Computed values

Calculations on tetragonal ZrV4Ru5 (P4/mmm, tetragonal) with r²SCAN yield a mean Bader basin volume (Zr) of 14.4 Å³, a mean Bader basin volume (V) of 9.2 Å³ and a mean Bader basin volume (Ru) of 18.2 Å³.
Calculations on orthorhombic Er2Pt (Pnma, orthorhombic) with r²SCAN yield a mean Bader basin volume (Er) of 17.9 Å³ and a mean Bader basin volume (Pt) of 36.0 Å³.